r2SCAN on HSE06 geometries predicts that the Mg_Al–Zn_Al pair in corundum (alumina) (charge +1, spin 3/2, about C1 symmetry, nucleus: Mg with 6 O at 1.93 to 2.33 Å, part of the defect, 2.33 Å from the atom with the most spin) has a quadrupole coupling eQVzz/h of ²⁵Mg of 11.4 MHz and a net spin on the atom (in its Voronoi cell) of 0.004 electrons.